Calculated properties

## MgZnAl in Imma
r2SCAN+SOC results
volume per atom: 17.3 Å3/atom

## Mg₂CdZn₃Te₆ in P3m1
DFT-r2SCAN results
remark: without LO-TO splitting
highest Γ-point phonon frequency: 289 cm^-1

## InGaNAs in Pmn2₁
MS1 results
ΔEf: -0.08 eV atom⁻¹

## BaCuSnSb in Cmcm
DFT-HSE06 results
calculated electronic band gap: 0.00 eV